| Formula | System | Functional | Remark | Result |
|---|---|---|---|---|
| InMe3 adsorbed on bare Ge(111), with adatoms and rest atoms (2×2) | associative (non-dissociative) adsorption at 0.60 nm⁻² | r²SCAN+rVV10 | at best metastable, as a reacted form is lower in r2SCAN+rVV10 | deformation energy of the substrate 0.08 eV; deformation energy of the adsorbate 0.24 eV; E_int between the deformed adsorbate and surface -1.27 eV; non-local dispersion part of the adsorption energy -0.32 eV |
| acetic acid adsorbed on GaN(10-10), with one F on each top Ga and one H on each top N | associative (non-dissociative) adsorption at 1.01 nm⁻² | r²SCAN+rVV10 | - | deformation energy of the substrate 0.12 eV; deformation energy of the adsorbate 0.06 eV; E_int between the deformed adsorbate and surface -1.20 eV; non-local dispersion part of the adsorption energy -0.24 eV |
| AlHMe2 adsorbed on Si(111), with one H on each top Si atom | associative (non-dissociative) adsorption at 0.87 nm⁻² | r²SCAN+rVV10 | - | deformation energy of the substrate 0.11 eV; deformation energy of the adsorbate 0.08 eV; E_int between the deformed adsorbate and surface -0.63 eV; non-local dispersion part of the adsorption energy -0.24 eV |
| NF3 adsorbed on bare MgO(100) | coverage 0.71 per nm², intact | r²SCAN+rVV10 | at best metastable, as a reacted form is lower in r2SCAN+rVV10 | deformation energy of the substrate 0.00 eV; deformation energy of the adsorbate 0.00 eV; E_int between the deformed adsorbate and surface -0.33 eV; non-local dispersion part of the adsorption energy -0.15 eV; change in zero-point energy upon adsorption 0.03 eV; highest-frequency harmonic mode of the adsorbate 1045 1/cm |
| Ta(NtBu)(NEt2)3 adsorbed on bare β-Ga2O3(010) | associative (non-dissociative) adsorption at 0.49 nm⁻² | r²SCAN+rVV10 | the surface is metastable, as it has a lower form | deformation energy of the substrate 1.24 eV; deformation energy of the adsorbate 2.22 eV; E_int between the deformed adsorbate and surface -7.54 eV; non-local dispersion part of the adsorption energy -1.36 eV |
| In(CH3)3 adsorbate on the bare Ag(111) surface | associative (non-dissociative) adsorption at 0.87 nm⁻² | r²SCAN+rVV10 | - | deformation energy of the substrate 0.01 eV; deformation energy of the adsorbate 0.26 eV; E_int between the deformed adsorbate and surface -1.32 eV; non-local dispersion part of the adsorption energy -0.52 eV |
| BCl3 on GaAs(110) with OH on all top Ga sites and H on all top As sites, one per site | associative (non-dissociative) adsorption at 0.74 nm⁻² | r²SCAN+rVV10 | the surface is metastable, as it has a lower form; at best metastable, as a reacted form is lower in r2SCAN+rVV10 | deformation energy of the substrate 0.55 eV; deformation energy of the adsorbate 1.63 eV; E_int between the deformed adsorbate and surface -3.95 eV; non-local dispersion part of the adsorption energy -0.32 eV; change in zero-point energy upon adsorption 0.03 eV; highest-frequency harmonic mode of the adsorbate 930 1/cm |
| acetylacetone (enol) adsorbed on Pt(111), with a quarter layer of O in fcc hollows (2×2) | associative (non-dissociative) adsorption at 0.94 nm⁻² | r²SCAN+rVV10 | a bond of the surface opens | deformation energy of the substrate 2.29 eV; deformation energy of the adsorbate 4.03 eV; E_int between the deformed adsorbate and surface -7.88 eV; non-local dispersion part of the adsorption energy -0.68 eV |
| SF6/α-cristobalite SiO2(101) with 4.9 F nm⁻² | associative (non-dissociative) adsorption at 0.61 nm⁻² | r²SCAN+rVV10 | - | deformation energy of the substrate 0.00 eV; deformation energy of the adsorbate 0.00 eV; E_int between the deformed adsorbate and surface -0.28 eV; non-local dispersion part of the adsorption energy -0.20 eV |